When Al3BP3As in Pmm2 (+1.5% biaxial strain in the (001) plane, other dimensions held) is calculated with PBEsol (remark: doubtful), the orientationally averaged electronic relative permittivity εr,∞ is 9.852 and the zero-frequency electronic refractive index (directional average) is 3.139. We ran LDA (VWN) on SrAg₂Si₂ in I4/mmm and found that its mean density of states in a window of roughly ±0.2 eV centred on EF is 0.299 states/eV per atom. We ran PBEsol on MgHg₅S₂Te₄ in P3m1 and found that its bulk modulus B0 is 44 GPa. When Sn₃As₂P in C2/m is calculated with rVV10, the mean atomic volume is 28.5 Å³/atom. We ran LDA on YNiSiN in P4/nmm and found that its ΔHf is -1.36 eV per atom. When InAl3BP5 in R3m (on the lattice of InAl3BAs5) is calculated with optB88-vdW, the calculated Eg (direct) is 0.213 eV. When Na₅LiO₆ in Cm is calculated with r2SCAN, the average distance d_avg from Li to the 5 nearest atoms is 2.107 Å and the average distance d_avg from Na to the 5 nearest atoms is 2.334 Å. When Ge₃C in P3m1 (-2.4% biaxial strain in the (10-10) plane) is calculated with TASK, the mean density of states in a window of roughly ±0.2 eV centred on EF is 0.095 states/eV per atom. When MgAgAs-type TiPtGe (+1.5% biaxial strain in the (110) plane) is calculated with PBEsol, the calculated Eg (direct) is 1.608 eV. We ran vdW-DF2 on Fe₂Pt in Cmmm and found that its ΔHf is -0.09 eV per atom. We ran PBEsol+D3(BJ) on IO₂F in Cc (+3% biaxial strain in the (010) plane, other dimensions held) (remark: doubtful: this method may have relaxed the cell to another structure than the given one) and found that its E_strained − E_unstrained is 9.291 meV per atom and its average in-plane stress (tensile positive) is 3.217 GPa. We ran r2SCAN on Cs₂AuCuSe₂ in C2/m (remark: without LO-TO splitting) and found that its highest-frequency Γ mode without LO–TO splitting is 307 1/cm.